Computed values

DFT (r2SCAN) run on Mg/Ti co-doped rocksalt Al0.75Sc0.25N with 8.33% Mg and 8.33% Ti on the cation sites, stress-free, one quasi-random Al28Sc12Ti4Mg4N48 cell (remark: not checked against measurements) finished: a lattice parameter = 4.214 Å
DFT (r2SCAN) run on interstitially incorporated Ru in amorphous Ta50Si20N30, relaxed from the largest voids, mean over sites (remark: not checked against measurements; a learned potential made the glass) finished: incorporation energy with respect to bulk Ru = -0.15 eV
optB88-vdW//rev-vdW-DF2 run on dissociation of adsorbed SiF3CH3 to adsorbed CH3 and SiF3 on Si-terminated HfSi(210) (lattice constants b < c < a) (remark: the same calculation in rev-vdW-DF2 missed its lab check) finished: forward barrier E_a,fwd, referenced to the adsorbed reactant = 1.03 eV, transition-state energy referenced to the vapor-phase reactant = 0.38 eV
r2SCAN ΔSCF on HSE06 geometries run on HfO2/SiO2 on strained Si0.75Ge0.25(001) with the in-plane lattice constant of Si, O atom (bonded to 2 Si at 1.62 to 1.64 Å with an angle of 132°; 4.2 Å from the defect's centre; 0.9 Å into the amorphous SiO2 from the Si0.75Ge0.25/SiO2 interface at the channel's upper face) at a Si vacancy with added 2 H (charge 0; 2.5 Å into the Si0.75Ge0.25 from the Si0.75Ge0.25/SiO2 interface at the channel's upper face) in a stack (remark: atoms' shifts narrowly missed their lab check; one small model of the interface; the alloy is an ordered stand-in) finished: ΔE_B(O 1s) relative to the same atom in the defect-free system = -0.01 eV
DFT (r2SCAN) run on amorphous InGaZnO4, Zn atom (bonded to 4 O and 1 H; to 4 O without the defect; 1.90 Å from the defect) at an O vacancy with one H 2.7 Å away (charge -1; as H on metal; the missing O was bonded to 1 In and 3 Zn; the metals nearest to the vacant site are In at 1.4 Å, Zn at 2.2 Å, Zn at 2.4 Å, Zn at 3.0 Å and In at 3.2 Å) (remark: such values missed their lab check; a learned potential made the glass; metals trap two of the electrons, and in HSE06 such forms are almost never as stable as charge +1; includes a lasting rearrangement of the glass) finished: C_Q(⁶⁷Zn) = -11.9 MHz, quadrupole asymmetry parameter η = 0.54
DFT (r2SCAN) run on monoclinic HfO2, Mg replacing Hf adjacent to Y replacing Hf, charge -1, atom: Mg with 7 O at 2.03 to 2.29 Å, part of the defect finished: ground-state Bader charge of Mg = 1.71 e
B3LYP-D4/C-PCM run on the second transition state in the aqueous cleavage of the Si-N bond of Si(NHSiH3)2(NH2)-NHSiH3 (a cluster model of silicon nitride) by water (helped by NH3), 3 further explicit waters, etchant at 1 mol/L, associative path; at this point: H transfer finished: Si–N(leaving group) distance = 1.785 Å, magnitude of the imaginary frequency ν‡ = 930 cm^-1
r2SCAN ΔSCF on r2SCAN+rVV10 geometries run on bare, unpassivated (100) MgO, surface Mg atom (bonded to 5 O, and to C of the adsorbate; level with the adsorbate-free surface's top heavy atom) beside intact adsorbed hexafluoroacetylacetone (enol), coverage 0.71 per nm² (remark: its lab check passed, but had no case like this; at best metastable, as a reacted form is lower; a bond of the surface opens) finished: Mg 2p3/2 BE shift from the substrate signal = 0.53 eV, Mg 2p3/2 initial-state shift vs. the substrate line = 0.49 eV, Mg 2p3/2 final-state shift vs. the substrate line = 0.04 eV
r2SCAN molecular dynamics run on clean Mo(100) + 15.2 F/nm², recoil ejection of F from the surface, kick along the outward normal to the F atom, which has 2 F-Mo bonds to the surface and is outermost, 0.79 nm² cell at 0 K (remark: not checked against measurements) finished: estimated final outward KE of ejected F following a recoil of 4.841 eV = 0.03 eV, estimated final outward KE of ejected F following a recoil of 5.107 eV = 0.26 eV, estimated final outward KE of ejected F following a recoil of 6.866 eV = 2.01 eV
DD-r2SCAN + one-dimensional multiphonon theory with HSE06 coupling run on 3C-GaP, Ni replacing Ga, net spin 2 μB at charge -1 and 1 μB at charge -2 (remark: other routes probably dominate; such values missed their lab check badly, and real capture can be far faster) finished: direct NMP electron capture cross section, 300 K, charge state -1 = 1.4e-21 cm²
HISS run on W vacancy near the interface of amorphous Al2O3 on monolayer WSe2, 3.2 Å into the monolayer WSe2 from interface 2, at a site bonded to 6 Se (remark: one site in one model; a metastable level in HSE06; includes a wider rearrangement of the stack; the carrier is trapped on other atoms nearby; not converged with the cell's size; a broken-symmetry spin state; the same calculation in HSE06 missed its lab check) finished: trap level E_t(-2/-3) measured from E_V of the WSe2 monolayer = 1.05 eV
DFT (r2SCAN) run on antipolar Pbca phase of HfO2 with Ba substituted on 6.25% of the cation sites and 3.12% of the O sites vacant for charge compensation, clamped to the polar phase's (001) plane at -2% biaxial strain, in its own lowest orientation, one quasi-random Hf30Ba2O62 cell (remark: not checked against measurements) finished: min(a_pc, b_pc, c_pc) = 4.929 Å, length of the middle pseudocubic axis = 5.189 Å, largest pseudocubic lattice parameter = 5.289 Å
DFT (r2SCAN) run on an O vacancy with 2 N in place of 2 O beside it near the interface of amorphous HfO2 on amorphous InGaZn4O7, 0.2 Å into the amorphous HfO2 from interface 1 (remark: one site in one model; one charge is only metastable; the glass itself may hold the carrier; involves a charge at which two N have bonded as N2 or its anion; the defect moves or rebonds away from this site; its depth differs with its charge; the same calculation in HSE06 missed its lab check) finished: defect level (+6/+5) above E_V of a-InGaZn4O7 = 1.55 eV, defect level (+5/+4) above E_V of a-InGaZn4O7 = 1.88 eV
ωB97M-V/SMD//B3LYP-D4 run on Ge-Ge scission by OH⁻(aq) (Ge model cluster: Ge(GeH3)(OH)2-GeH3), 1 further explicit water, etchant at 1 mol/L, associative path (remark: this method missed its lab check; the change with temperature is unreliable; with so few waters the barrier may be far off; ωB97M-V's barriers for Ge and SiGe are far above those from measured etch rates) finished: ΔG‡ at 80 °C (maximum rise in G from the reactants or any prior minimum) = 58.2 kJ/mol, per-bond log10 TST rate (rate in s⁻¹) for 1 M etchant at T = 80 °C = 4.3
harmonic transition-state theory on r2SCAN+rVV10//rev-vdW-DF2 run on reaction Mo(N(CH3)2)4* → Mo(CH3NCH2)(N(CH3)2)3* + H* on Si-terminated tetragonal MoSi2(112) precovered with 6.1 Cl per nm², 1.65 nm² cell (remark: the same calculation in rev-vdW-DF2 missed its lab check on clean surfaces' barriers; the surface itself rearranges; the layer rearranges into a higher form than its reference, and a lower one may exist; the search may have missed a lower arrangement of the layer; may include a further rebuilding of the surface; any barrier to entering the layer is left out; may be too fast, as any rise to the separated fragments isn't counted) finished: log10(s_r) at 300 °C, with s_r the reactive sticking coefficient without blocking by the layer = -3.4
LAK + Landauer transport run on Cu at the symmetric Σ9 (221)[1-10] tilt GB in Ir (fcc), substituting for Ir, 4.51 solute atoms per nm² (remark: the same calculation in r2SCAN missed its lab check on pure metals' clean boundaries; may not be converged) finished: impurity-induced excess boundary resistance (resistance × area) = 0.1 fΩ m², RA = 0.775 fΩ m², mean electron reflectivity = 59.9 %, area-normalised Landauer conductance, G/A = 0.7728 ×10¹⁵ S/m²
HSE06 at r2SCAN's lattice run on cubic Y2O3 (Ia-3), Hf on Y's site next to interstitial O, charge -2, C1 symmetry, local vibrational mode: the 3rd highest of 3, mostly of atoms other than the defect's O (remark: its lab check passed, but had no case like this; may lie within the host's longitudinal optical band) finished: harmonic wavenumber = 628 cm^-1
hybrid DFT (HSE06) run on zircon-type HfSiO4, Si on the Hf site adjacent to an O monovacancy, charge -1, spin 1/2, about C1 symmetry, nucleus: O with 1 Si at 1.61 Å and 1 Hf at 2.02 Å, 2.54 Å from the atom with the most spin finished: smallest-magnitude principal value of the ¹⁷O hyperfine tensor = -16.8 MHz, oxygen-17 hyperfine interaction tensor eigenvalue with the middle absolute value = -16.9 MHz, ¹⁷O principal hyperfine coupling constant (largest in magnitude) = -33.0 MHz, core-polarization contribution to the ¹⁷O isotropic hyperfine coupling constant = 3.89 MHz
DFT (r2SCAN) run on BP (F-43m) with 3.12% of the P atoms replaced by Ge (1.3×10²¹ cm⁻³), periodic array of neutral dopants, at the undoped r2SCAN lattice, site symmetry -43m (remark: not checked against measurements) finished: mean bond distance between the germanium atom and its first neighbours = 2.049 Å, Ge displacement from the substitutional site = 0.00 Å, mean radius R_1 of the replaced atom's first coordination shell in the dopant-free host = 1.964 Å
PW6B95-D3(BJ)//ωB97X-D3(BJ) (ωB97X-V for some structures) run on reactant complex of the gas-phase reaction Mo(N(CH3)2)4 + cyclo[NHSiH2NHSiH2] → Mo(cyclo[NSiH2NHSiH2])(N(CH3)2)3 + HN(CH3)2, singlet; second reactant: a molecular model of a silazane ring of two Si; surface modeled: silicon nitride (remark: not checked against measurements; a structure keeps a stray imaginary mode) finished: enthalpy minus the summed enthalpies of the isolated reactants, all at 298 K = -43.1 kJ/mol
r2SCAN+rVV10 run on clean monoclinic ZrO2(001) surface, etch step HCl(g) → Cl (on 2 Zr) + H (on 1 O), with the surface's O-Zr formed (HCl splitting its H-Cl bond, starting over Zr and O), 1.07 nm² cell (remark: the surface is metastable, as it has a lower form; charges from the smooth valence density) finished: Σq_Bader (gas-derived atoms, products adsorbed) = -0.05 e
rev-vdW-DF2 run on ScCl3/Al3Sc(111) adsorption system (Al/Sc-terminated, 3.4 CH3CH(CH2)CH3/nm² preadsorbed), 1.16 nm² cell (remark: the layer rearranges into a higher form than its reference, and a lower one may exist) finished: q_Bader(ads) = -0.52 e, ΔΦ_ads = 0.64 eV, highest harmonic wavenumber of the adsorbate = 383 cm^-1
r2SCAN + transition-state theory with a kT/h prefactor run on a Ga dangling bond (backed by three N) near the interface of SiO2 on the polar faces of Al0.25Ga0.75N, 0.6 Å into the Al0.25Ga0.75N from interface 1, the metal face, (0001), of Al0.25Ga0.75N against SiO2, total charge 0, reaction: Ga-H → bare Ga + H on a nearby anion (remark: one path at one site in one model; not checked against measurements) finished: decadic logarithm of the forward rate constant in 1/s, corrected for zero-point energy, at 125 °C = -11.7, decadic logarithm of the forward rate constant in 1/s, corrected for zero-point energy, at 400 °C = -1.4
DFT (r2SCAN) run on non-crystalline In–Ga–Zn oxide with [In]:[Ga]:[Zn] = 1:1:2, O atom (bonded to 1 Ga and 2 Zn; 3.90 Å from the defect) at an O vacancy holding one H (charge -1; as H on metal; the missing O was bonded to 2 In and 2 Zn; nearest metals Zn at 1.7 Å, Zn at 2.0 Å, In at 2.1 Å, In at 2.1 Å and In at 3.1 Å) (remark: not checked against measurements; a learned potential made the glass; it may ionize in a larger cell; metals trap two of the electrons, and in HSE06 such forms are almost never as stable as charge +1; without the cell's charged background, about 0.2 eV higher per unit of positive charge; with the core hole its sign may differ) finished: initial-state chemical shift of the O 1s binding energy from its mean in the defect-free film = -0.61 eV, O 1s binding energy shift in the initial-state approximation, relative to the same atom without the defect = -0.10 eV
hybrid DFT (HSE06) run on a Si vacancy near the interface of HfO2 on Si(001), 4.6 Å into the Si from interface 2, the lower (001) face of Si against HfO2, at a site bonded to 4 Si, Fermi level at the VBM of Si, against Si (remark: one site in one model; not checked against measurements) finished: formation energy, charge state +2 = 3.72 eV, formation energy, charge state +1 = 3.58 eV, formation energy, charge state 0 = 3.44 eV
r2SCAN+rVV10 on r2SCAN geometries run on GaAs(100)-(2×2), ending in As dimers with one H each, recoil ejection of H from the surface, kick along the outward normal to the H atom, which has 1 H-As bond to the surface and is outermost, 1.28 nm² cell at 0 K (remark: not checked against measurements) finished: neutral H removal energy at frozen geometry = 3.13 eV
RPBE on rescaled rev-vdW-DF2 geometries run on outward diffusion of S at the ferromagnetic Co(0001) surface, 2.1 S atoms/nm², from its most stable site 2.15 to 4.3 Å deep to that on the surface (remark: not checked against measurements; metastable, as a structure with a displaced host atom lies lower; the saddle leads to a state with a displaced host atom; not the effective barrier, as the route passes a lower minimum that would trap the atom) finished: transition-state energy relative to the initial state, excluding zero-point energy = 0.12 eV
ωB97M-V/SMD//B3LYP-D4 with no outer waters run on [SiO2(C9H6NO)(OH)]2- in aqueous media, tetrahedral, singlet, ligand bound by 1 phenolic O; ligand, in any protonation state: 8-hydroxyquinolinate finished: Wiberg bond order between Si and the ligand's phenolic O = 0.51, Wiberg bond index (WBI) of the Si–oxo bond = 1.02, WBI of the Si–O(hydroxide) bond = 0.62
DFT (r2SCAN) run on AlP (F-43m), Cd_Al substitutional defect at a 30° Shockley partial with Al core, Burgers vector 1/6⟨112⟩, line along ⟨110⟩, glide plane (111), core structure: glide set, with its core atoms paired along the line, one defect per 15.5 Å of line (remark: not checked against measurements; includes the potential of a charged line, which depends on the cell) finished: core-site defect level (+1/-1) above bulk E_v = 1.54 eV
RPBE run on theta-phase CuAl2, (112)[1-10] symmetric tilt GB, Mg on Cu site, one solute atom per 0.83 nm² (remark: not checked against measurements; the fracture surfaces are metastable) finished: change in Griffith work of interfacial separation per solute atom (Rice-Wang, negative if embrittling), solute kept at the site where cleavage finds it = -0.37 eV
HSE06-D3(BJ)//r2SCAN+rVV10 run on amorphous SiO2 with 4.1 OH per nm², reaction O-H* + O-BH2* → (O)2BH* + H2 (later ligand exchange; following O-H* + BH3 → O-BH2* + H2; the grafted B is bonded to one O and one OH of the surface), 1.45 nm² cell (remark: not checked against measurements; one patch of a glass that a learned potential made) finished: energy of the separated products relative to the initial state = -0.82 eV, energy of reaction to the adsorbed products, without desorption = -0.91 eV, gaseous product desorption energy = 0.10 eV
CCSD(T)//ωB97X-D3(BJ) run on the gas-phase dissociative ionization e⁻ + SbCl2(OSiMe3) → SbCl(OSiMe3) + Cl⁺ + 2 e⁻ (remark: not checked against measurements) finished: thermodynamic threshold energy at 0 K = 16.44 eV